Simulation summary

compound	case	method	remark	result
surface reaction CoH* → Co* + H* on the Al/Co-terminated CoAl(110) surface	-	optB88-vdW//rev-vdW-DF2	the same calculation in rev-vdW-DF2 missed its lab check	barrier height from the adsorbed reactant to the transition state 0.03 eV
interstitial H in amorphous In-Ga-Zn-O with an In:Ga:Zn atomic ratio of 2:1:2	mean over sites, E_F = E_CBM, vs. ½H2	DD-PBE0	a learned potential made the glass; not checked against measurements	charged-state formation energy (q = +1) -0.60 eV; E_f (q = -1, hydride only at q = -1) 0.79 eV
CH3I adsorbed on Al-terminated RuAl(100)	-	detailed balance with unit sticking on optB88-vdW//rev-vdW-DF2	the same calculation in rev-vdW-DF2 missed its lab check on binding energies	lg(k_des/s⁻¹) at T = 200 °C 9.6; lg(k_des/s⁻¹) at T = 300 °C 10.4; lg(k_des/s⁻¹) at T = 400 °C 10.9
amorphous multicomponent oxide with In, Ga and Zn cations in a mole ratio of 3:2:1	Ga atom (bonded to 5 O; 3.53 Å from the defect) at an O vacancy holding one H (charge +1; as H on metal; the missing O was bonded to 2 In and 2 Ga; nearest metals In at 2.0 Å, Ga at 2.3 Å, In at 2.3 Å, Ga at 2.4 Å and In at 2.9 Å)	DFT-r2SCAN	not checked against measurements; a learned potential made the glass; without the cell's charged background, about 0.2 eV higher per unit of positive charge; with the core hole its sign may differ	Ga 1s XPS binding energy shift (initial-state approximation) referenced to the mean of all Ga sites in the defect-free film -0.15 eV; Ga 1s BE shift (initial state only, same atom, defective minus pristine) 0.02 eV